DFT results

Within PW91, ordered Hf0.5Zr0.25Ti0.25O2 (space group P-42m) (-1.2% biaxial strain in the (001) plane) (remark: doubtful) is found to have a reciprocal of the direction-averaged inverse hole effective mass of 2.463 m₀.